Calculated properties

AuIrSe₄ (P2/m) by G0W0 with spin-orbit coupling → computed VBM–CBM gap 0.67 eV
Zr₃Te₂ (I4/mmm) by r²SCAN → photon-energy span of the hyperbolic band 0.00 eV, chroma C* 4, L* value 70, red–green coordinate a* -3, CIELAB b* -3, lowest principal plasma energy 1.48 eV
BaMg₅Au₃ (Cmcm) by r²SCAN → magnetic moment 0.00 μB per atom
Na₃HgF₆ (R3) by vdW-DF-cx (remark: the magnetic order is undecided) → largest atomic magnetic moment 0.28 μ_B, saturation magnetisation μ_0M_s 0.08 T, modulus of the electron spin polarization P(EF) 100 %, energy advantage of parallel spin alignment over the best alternative arrangement 8 meV per magnetic atom